First-principles data

Formula & System & Functional & Shortest bond from adsorbate C to surface W [Å] \\
\hline
CF/W(110), clean surface & adsorbed as the whole molecule, 0.88 per square nanometre & rev-vdW-DF2 & 2.09 \\